First-principles data

Within ωB97M-V//ωB97X-D3(BJ), the reaction AsOF$_{2}$⁺(g) → AsOF(g) + F⁺(g) (remark: not checked against measurements) is found to have a dissociation energy at 0 K of 8.82 eV.
Within PBEsol, a fully strained (unrelaxed in-plane) epitaxial Ti layer on Mo(110) (remark: the same calculation in r2SCAN+rVV10 missed its lab check on wetting; a layer relaxed to another structure in this method) is found to have an energy per atom to add monolayer 3 from the unstrained bulk metal of 0.07 eV.
$\mathrm{Cu_{i}}$ in Cu$_{2}$Al$_{3}$ (P$\bar{3}$m1) was studied in PBEsol (remark: not checked against measurements), where its effective formation energy (stoichiometric crystal at 300 °C) equals 0.35 eV.
An O atom (bonded to 2 In and 2 Zn; 3.80 Å from the defect) at an O vacancy (charge 0; the missing O was bonded to 4 In; nearest metals In at 1.7 Å, In at 1.9 Å, In at 2.4 Å, In at 2.7 Å and In at 3.6 Å) in amorphous mixed oxide of indium, gallium and zinc in the atomic proportions 2:1:1 was studied in HSE06 on r2SCAN geometries (remark: such values missed their lab check; a learned potential made the glass), where its quadrupole coupling C_Q of ¹⁷O equals -2.90 MHz.
Within HSE06, $\mathrm{H_{i}}$ in gallium phosphide (GaP) (charge 0, spin 1/2, about C3v symmetry, nucleus: Ga with 4 P at 2.36 Å, 3.87 Å from the atom with the most spin, mean of 3 alike) (remark: this charge is never the stable one; the isotropic part lacks core polarization) is found to have an isotropic ⁶⁹Ga hyperfine coupling a of 60.5 MHz and an axial ⁶⁹Ga hyperfine coupling b (A∥ = a + 2b) of 3.52 MHz.
Within r2SCAN+rVV10, Zr adatom on pristine freestanding monolayer h-BN (remark: not checked against measurements; assumes that the spin changes freely) is found to have a barrier to pass through the sheet from where it lands of 5.42 eV.
Within PBEsol ΔSCF on r2SCAN+rVV10 geometries, a surface Ru atom (bonded to 6 Al and 4 Ru, and to N of the adsorbate; 0.2 Å above the adsorbate-free surface's top heavy atom; one of 2 alike) beside intact adsorbed Zr(NMe2)4 on clean RuAl(110) (1.00 nm⁻² coverage) (remark: its lab check passed, but had no case like this; its calibration, in a metal, may not carry over) is found to have a core-level Ru 3d5/2 binding energy (from the Fermi level, calibrated to one measured line) of 278.99 eV.
a vacuum-separated ZrO$_{2}$ (001) slab containing 4 cation planes and constructed from the antipolar orthorhombic structure (space group Pbca) (orientation given in the axes of a 10.1 × 5.3 × 5.1 Å cell, both faces clean) was studied in r2SCAN+rVV10 (remark: not checked against measurements), where its energy of the crystal that it was cut from relative to the bulk monoclinic (P21/c) phase equals 21.0 meV per cation.
The reaction N-H* + Mo(NMe2)4 → N-Mo(NMe2)3* + HNMe2 (Mo(NMe2)4 = tetrakis(dimethylamido)molybdenum) at a full inhibitor layer of acetic acid (bound by AcOH + NH2* → C2H3O2* + NH3; 4.3 per nm²) on a-Si$_{3}$N$_{4}$ with an areal density of 4.3 per nm² for NH$_{2}$ and 4.3 per nm² for NH (1.16 nm² slab cell, gas phase at 10 Pa) was studied in transition-state theory on r2SCAN+rVV10 (remark: not checked against measurements; its edge-sharing tetrahedra may be unusually reactive; its electronic state is in doubt; one patch of a glass that a learned potential made; the slab has a lower form; with estimated vibrations), where its log10 of the net rate per site in s⁻¹, ignoring competing reactions (150 °C) equals -16.6, its log10 of the net rate per site in s⁻¹, ignoring competing reactions (250 °C) equals -14.0 and its log10 of the net rate per site in s⁻¹, ignoring competing reactions (350 °C) equals -12.2.
TiCl$_{2}$ on Si-terminated C54-TiSi$_{2}$(111) was studied in optB88-vdW//rev-vdW-DF2 (remark: the same calculation in rev-vdW-DF2 missed its lab check; some starts fell apart, so it may be short-lived), where its formation energy (against Ti(s), HCl(g) and H2(g)) equals -3.69 eV.
Within r2SCAN+rVV10, the band of the symmetric Hf-Cl stretch of Cl bonded to Hf (one mode per cell) at the reacting site after the step Si-H* + HfCl4 → Si-HfCl3* + HCl on Si(110) with each topmost Si atom capped by a single H (cell area 1.3 nm²) (remark: the product may have lower forms) is found to have a harmonic wavenumber of 383 cm-1.
Within r2SCAN+rVV10, an anatase cell of 16 TiO$_{2}$ units in which scandium replaces 1 of the titanium atoms and fluorine replaces 1 of the oxygen atoms (lowest-energy atomic arrangement found, Pmm2 after optimization at zero stress) (remark: not checked against measurements) is found to have an effective coordination number of Sc of 5.9, a largest displacement of Sc from its ideal site of 0.03 Å, a largest displacement of O from its ideal site of 0.20 Å and a largest displacement of F from its ideal site of 0.27 Å.
Within transition-state theory on optB88-vdW//r2SCAN+rVV10, the reaction Ru(tmm)(CO)3 → C7H5O3Ru* + H* (by C-H scission; Ru(tmm)(CO)3 = tricarbonyl(trimethylenemethane)ruthenium) at a full inhibitor layer of CF3COOH (bound by CF3COOH → C2O2F3* + ½ H2; 6.3 per nm²) on Ru(0001) (clean surface) (1.57 nm² slab cell, gas phase at 10 Pa) (remark: not checked against measurements; a surface atom is drawn up, over an unknown barrier; from a constrained structure, not a true saddle; the inhibitors move aside, over an unknown barrier; with estimated vibrations) is found to have a log10 of the rate constant of the reaction from the adsorbed state in s⁻¹ (250 °C) of -52.9.
The reaction I(g) → I(surface) on aluminum (111) surface, bare before adsorption, with 3.6 × 10¹⁴ I atoms/cm² adsorbed (0.83 nm² surface cell) was studied in rev-vdW-DF2//r2SCAN+rVV10 (remark: r2SCAN+rVV10 missed its lab check), where its mean reaction energy (from zero up to this coverage) equals -2.52 eV.
gas-phase fragmentation of the AsOI⁻ anion to AsI⁻ and atomic oxygen was studied in ωB97M-V//ωB97X-D3(BJ) (remark: not checked against measurements), where its dissociation energy at 0 K equals 5.38 eV.
Within RPBE, off-center Cl on the Pt site in Pt$_{2}$Al$_{3}$ (P$\bar{3}$m1) (remark: not checked against measurements) is found to have a formation energy relative to that of Cl's most stable site (extreme Pt-rich limit, where a native defect costs no energy) of 0.56 eV, a formation energy relative to that of Cl's most stable site (extreme Al-rich limit, where a native defect costs no energy) of 0.00 eV and a formation energy relative to that of Cl's most stable site (chemical potentials midway between their two extremes) of 0.00 eV.
inward diffusion of O at the Al-terminated Al3Ti(110) surface (the most weakly bound atom of an adsorbed layer of 10.0 O atoms/nm² (7 per cell), with the others left on the surface, from its most stable site up to 2.15 Å deep to that 2.15 to 5 Å deep) was studied in rev-vdW-DF2 (remark: not checked against measurements; the layer reconstructs the surface, and other reconstructions may be lower; metastable, as a structure with another adatom moved lies lower; rough, as the saddle is mainly a motion of other atoms), where its zero-point correction to the barrier equals -0.03 eV and its rate prefactor (300 °C) equals 6.8e+12 s⁻¹.
Within r2SCAN, an O atom (bonded to 3 Ga at 1.85 to 1.97 Å) in amorphous mixed oxide of indium, gallium and zinc in the atomic proportions 1:3:2 (defect-free quenched configuration #3) (remark: such values missed their lab check; a learned potential made the glass) is found to have a quadrupole coupling C_Q of ¹⁷O of 5.57 MHz and a field-gradient asymmetry η of 0.50.
SiH$_{3}$(NiPr$_{2}$)/rutile SnO$_{2}$(110), hydroxylated (terminal OH: 4.7 nm⁻², bridging OH: 4.7 nm⁻²) (molecular adsorbate, areal density 0.78 nm⁻²) was studied in RPBE-D3//r2SCAN+rVV10 (remark: not checked against measurements; depends on the slab's thickness; at best metastable, as a reacted form is lower in r2SCAN+rVV10), where its adsorption energy (negative if bound) equals -0.55 eV.
Within r2SCAN + a Boltzmann size-effect model, L12 Zr$_{3}$Al ((110) single crystal, transport along [001], fully diffuse surface scattering (p = 0)) (remark: not checked against measurements; its bulk resistivity comes from a calculation that missed its lab check) is found to have a thin-film resistivity at 295 K (5 nm thick) of 52.2 μΩ cm, a thin-film resistivity at 295 K (10 nm thick) of 43.5 μΩ cm and a thin-film resistivity at 295 K (20 nm thick) of 39.4 μΩ cm.
H interstitial in amorphous In-Ga-O (In:Ga = 1:1) (model 3 (180 atoms/cell), Fermi level at E$_{C}$, reservoir ½H$_{2}$) was studied in r2SCAN (remark: a learned potential made the glass; the activation energy is too high, to judge by measurements), where its lowest formation energy plus long-range migration barrier (charge +1) equals 0.24 eV.
Within ωB97X-D3(BJ), the gas-phase oxidative addition Ir(MeCp) + CH3OH → IrH(CH3O)(MeCp) is found to have an activation entropy at 298 K and 1 bar (from separated reactants, singlet path) of -179.2 J/(mol K) and a zero-point contribution to the activation enthalpy (from separated reactants, singlet path) of -4.8 kJ/mol.
A free-standing 0.63 nm diameter [110] nanowire of Ir (Fm-3m) (6 atoms per repeat) was studied in PBEsol on rescaled r2SCAN geometries (remark: the relaxation wasn't fully converged; functionals differ widely on its moments), where its largest atomic magnetic moment equals 0.00 μB.
MoO2Cl2 adsorbed on a full inhibitor layer of acetic acid (bound by AcOH → C2H3O2* + ½ H2; 5.6 per nm²) on clean TiN(100) (1.78 nm² supercell) was studied in transition-state theory on r2SCAN+rVV10 (remark: not checked against measurements; the adsorbed precursor is ionized, so this holds only at about one per cell; with estimated vibrations), where its Arrhenius activation energy of molecular desorption (400 °C) equals 0.66 eV, its log10 of the prefactor of molecular desorption in s⁻¹ (400 °C) equals 16.4, its log10 of the rate constant of molecular desorption in s⁻¹ (250 °C) equals 10.0, its log10 of the rate constant of molecular desorption in s⁻¹ (400 °C) equals 11.5 and its log10 of the rate constant of molecular desorption in s⁻¹ (550 °C) equals 12.4.
Within PBEsol + non-self-consistent spin-orbit coupling on rescaled r2SCAN geometries, a free-standing 1.19 nm thick (10-10) film of Os (P63/mmc) (10 atomic layers, both faces Os-terminated and cut 0.79 Å above the next layer) (remark: functionals differ widely on its moments) is found to have a density of states at the Fermi level of 0.935 states/(eV atom).
Within PBE0-D3(BJ)//ωB97X-D3(BJ), gaseous Mo(PF3)⁻ (quartet, anion of: (trifluorophosphine)molybdenum) (remark: the doublet is spin-contaminated, so the true gap may differ much; a ground state's spin is unsure) is found to have an electronic energy of the doublet relative to the quartet of 0.24 eV.
Within PBEsol, the band of the up-and-down vibration of H bonded to three Mo (mixed with the in-plane vibration of H bonded to three Mo; one mode per cell) at the reacting site before the step F* + H* → HF (earlier: HF dissociates at a bond to H) on bare molybdenum (110) substrate (cell area 1.1 nm²) (remark: not checked against measurements) is found to have an infrared intensity (per cell, field normal to the surface) of 0.4 km/mol.
gaseous [MgBr2]2 was studied in PBE0-D3(BJ), where its shortest Mg-Br distance (centre to ligand) equals 2.323 Å, its longest Mg-Br distance (centre to ligand) equals 2.501 Å, its intrinsic atomic orbital charge on the central Mg equals 1.50 e, its Bader charge on the central Mg equals 1.68 e and its distance between the two central atoms equals 3.341 Å.
An ordered monolayer of the sulfonic acid C4H10O3S (R-SO3H → RSO3* + ½ H2, R = butyl) on adsorbate-free Co(0001) surface (Γ = 3.17 molecules nm⁻², 1/cell) was studied in optB88-vdW on rev-vdW-DF2 geometries (remark: not checked against measurements), where its reaction energy per molecule (from the uncoated surface and the gas, negative if favourable) equals -1.80 eV.
A C atom (in C2H3O; bonded to 3 H and C) of reacted acetic acid (split into C2H3O (on Hf and O) and OH (on Hf)) on bare monoclinic HfO2(001) (coverage 0.95 per nm²) was studied in r2SCAN ΔSCF on r2SCAN+rVV10 geometries (remark: not checked against measurements; the surface is metastable, as it has a lower form; other products may be lower), where its core-level C 1s binding-energy shift (relative to C bonded to 3 H and C in gaseous AcOH) equals -0.44 eV, its initial-state part of the C 1s shift (relative to C bonded to 3 H and C in gaseous AcOH) equals 0.79 eV and its final-state (screening) part of the C 1s shift (relative to C bonded to 3 H and C in gaseous AcOH) equals -1.23 eV.
the gas-phase ion-pair formation e⁻ + MoO2Cl(OiPr) → MoO2Cl⁻ + OiPr⁺ (rearranged) + e⁻ was studied in r2SCAN-D4//ωB97X-D3(BJ) (remark: not checked against measurements; a ground state's spin is unsure), where its thermochemical threshold energy at 0 K equals 7.68 eV.
the gas-phase reaction Al(CH3CH(CH2)CH3)2Cl → Al(CH3CH(CH2)CH3)(CH3CHCH2)Cl + CH3 was studied in ωB97M(2)//PBE0-D3(BJ) (remark: not checked against measurements), where its reaction enthalpy at 298 K equals 333.6 kJ/mol.